Calculated properties

perovskite SrCrO3 / DFT-r2SCAN / net spin moment 0.00 Bohr magnetons per atom
Ag6Mo2O7ClF3 (space group P3m1, No. 156) / DFT-HSE06 / calculated bandgap 3.14 eV
Y4Zn2As2O5 (space group R-3m, No. 166) / DFT-HSE06 / calculated direct band gap 1.51 eV
BaCaAlF7 (space group P-421m, No. 113) / DFT-r2SCAN / lattice mismatch strain on Si(001) (best symmetry-preserving match) 2.0 % / MCIA on the silicon (001) substrate for mismatch up to 2% 30 Å² / ε_misfit for the best simple lattice match to Si(001) without symmetry breaking 2.0 % / lattice mismatch strain with Si(001) at the best simple match 2.0 %
BaSrAlF7 (space group P4/nmm, No. 129) / DFT-r2SCAN / density ρ 4.48 g/cm³ / decomposition energy (negative if stable) 54 meV/atom / atomization energy per atom 5.43 eV/atom
minrecordite CaZn(CO3)2 / DFT-r2SCAN / net spin moment 0.00 Bohr magnetons per atom
MnNiZn (space group P-4m2) / DFT-r2SCAN / calculated bandgap 0.00 eV
Be4Co3S7 (space group I-4m2, No. 119) / DFT-r2SCAN / maximum local magnetic moment 2.14 μ_B / net magnetization 0.00 T / lowest energy among non-FM spin configurations, referenced to FM -197 meV per magnetic atom
layered LiCrO2 (space group R-3m, No. 166) / r2SCAN+U / density ρ 4.33 g/cm³ / decomposition energy (negative if stable) -139 meV/atom
BaFe2O4 (space group P6322, No. 182) / DFT-r2SCAN / net spin moment 0.00 Bohr magnetons per atom
Be2CoS3 (space group I-4m2, No. 119) / r2SCANh / volume per atom 15.8 Å³/atom
SrZn(CO3)2 (space group P-4n2, No. 118) / DFT-r2SCAN / lattice mismatch strain on Ge(001) (best symmetry-preserving match) 0.9 %
Be5Mn2Cr2S9 (space group I-4m2, No. 119) / DFT-r2SCAN / heat of formation -1.08 eV/atom
BaMgSiO4 (space group I-4, No. 82) / DFT-r2SCAN / density ρ 3.87 g/cm³ / decomposition energy (negative if stable) 90 meV/atom / atomization energy per atom 5.92 eV/atom
Mn3Co2Si3 (space group P63/mcm, No. 193) / DFT-r2SCAN / heat of formation -0.38 eV/atom
CrVO3 (space group P63/mmc, No. 194) / r2SCAN+U / density ρ 4.81 g/cm³ / decomposition energy (negative if stable) 142 meV/atom / D(EF) 0.27 per eV per atom